{"compound": "Pt_i in amorphous HfO2", "system": "charge state q = +4, lowest-energy site per supercell, averaged over supercells", "method": "DFT (r2SCAN)", "remark": "this method missed its lab check; a learned potential made the glass", "nearest-neighbour distance from Pt [Å]": 1.98}
{"compound": "Si", "space_group": "Fd-3m", "system": "90° Shockley partial dislocation with an Pt interstitial, Burgers vector 1/6⟨112⟩, line along ⟨110⟩, glide plane (111), core structure: glide set, with the double-period reconstruction, one defect per 15.4 Å of line", "method": "DFT (r2SCAN)", "shortest bond length of Pt at the dislocation core in the 0 charge state [Å]": 2.34, "Löwdin Q(Pt), core site, charge state 0 [e]": 0.32, "lowest-energy site to core center distance (q = 0) [Å]": 1.5, "excess Voronoi cell volume in the defect-free core at its preferred segregation site (charge state 0) [%]": 3.7}